DFT-LDA gives the (001) surface of BiCoO3 in Pnma (10.6 Å film) (remark: doubtful: it includes the strain energy of another functional's geometry) a surface formation energy of 1.09 J/m2.
r2SCAN+rVV10 predicts that neutral V_{Ni} (next to 8 Al, 2 Ni and 2 Pt) in TiPtNi3Al5 in P1 (30-atom cell, from the pure elements) (remark: doubtful: it includes the strain energy of another functional's geometry) has a formation energy of 1.16 eV.
HSE predicts that EuCdSn (10-10) in P63mc (16.9 Å film) has a calculated electronic band gap of 0.00 eV.
GGA-PBEsol gives neutral V_{Co} in Mn2CoGe in P4/mmm (32-atom cell) a mean density of states in a window of roughly ±0.4 eV centred on EF of 0.985 states/eV per atom, a DOS spin polarization near EF of -0.01 %, a cell spin magnetic moment of 41.78 μ_B and a maximum spin magnetic moment on a single atom of 2.310 μ_B.
BLYP+D3 gives a sheet of SbS2 a calculated largest energy gap near the Fermi level of 1.492 eV and a calculated HOMO-LUMO energy gap ΔEHL of 1.492 eV.
SOGGA gives V4Cr2Mn3 in P-3m1 a mean density of states in a window of roughly ±0.2 eV centred on EF of 0.618 states/eV per atom.
PBEsol+DMFT gives TiTaZnC (11-20) in R3m (4.6 Å film) a largest screened d-shell local moment in the paramagnetic phase of 0.193 μ_B, a maximum instantaneous local moment of a d shell of 1.591 μ_B and a quasiparticle mass enhancement factor m*/mb of 1.087.
r²SCAN gives HfTa3Ge2 in Fmm2 a mean density of states in a window of roughly ±0.4 eV centred on EF of 0.530 states/eV per atom.
MACE-MPA-0 (machine-learned potential) gives FeIr5In4 in P4/mmm (remark: without LO-TO splitting) a highest phonon wavenumber at q = 0 (without LO–TO splitting) of 208 cm-1.
MACE-MPA-0 (machine-learned potential) gives Hf5VRu4 in P4/mmm (remark: not the ground state) a formation energy from the elements of -0.62 eV/atom.
DFT-LDA predicts that neutral V_{Se} (site 1 of 2) in Pt2S2SeTe in Cm (36-atom cell) has a mean density of states in a window of roughly ±0.4 eV centred on EF of 0.291 states/eV per atom.
r2SCAN+SOC predicts that Sc4HfN5 (010) in Immm (6.7 Å film) has a mean density of states in a window of roughly ±0.2 eV centred on EF of 0.170 states/eV per atom.
rVV10 predicts that Ga substituting for Sn in SnSi7 in P21/m (1 in 8) has a mean density of states in a window of roughly ±0.4 eV centred on EF of 0.129 states/eV per atom.
r2SCAN+D3(BJ)-ATM predicts that Cd5ZnO6 (010) in C2/m (14.7 Å film) has an electron work function of 4.72 eV.
When undoped Mg2SiO4 (forsterite, Pnma) is measured, the band gap is 7.8 eV. DD-RSH-CAM gives B_{Si} in Mg2SiO4 in Cmc21 (1 in 6) (remark: doubtful) a calculated largest energy gap near the Fermi level of 5.821 eV.
HSE predicts that GaAl3As3Sb (11-20) in P3m1 (4.1 Å film) has a calculated lowest direct bandgap of 2.563 eV.
rVV10 gives V2Sn2S3Se5 in Cm a mean atomic volume of 22.5 A^3/atom.
HISS predicts that Bi_{Se} in a sheet of ordered GaSe0.5S0.5 (1 in 8) (remark: doubtful) has an electron affinity (EA) of 5.43 eV.
DFT-LDA gives neutral O_{i} in SrAg4Ge2 in P2/m (28-atom cell) a mean density of states in a window of roughly ±0.4 eV centred on EF of 0.341 states/eV per atom.
GGA-PBEsol gives DyOs2Si2 in I4/mmm a mean density of states in a window of roughly ±0.4 eV centred on EF of 1.357 states/eV per atom, a DOS spin polarization near EF of -57.16 % and a maximum spin magnetic moment on a single atom of 4.756 μ_B.
r²SCAN predicts that the (100) surface of SrFe2NAs in Cmcm (5.8 Å film) (remark: doubtful: the reference from which the result counts may be unsound) has a surface formation energy of 0.99 J/m2.
PET-OMAD-S+D3(BJ) (machine-learned potential) predicts that LiAlSe2 (010) in Pna21 (4.1 Å film) has a surface formation energy of 0.44 J/m2.
r²SCAN predicts that the (101) surface of Li6S2Se in I4/mmm (4.0 Å film) has an ionization potential (IP) of 5.12 eV.
HSE predicts that eta-AuSn4 (100) in Ccce (6.6 Å film) has a calculated electronic band gap of 0.00 eV.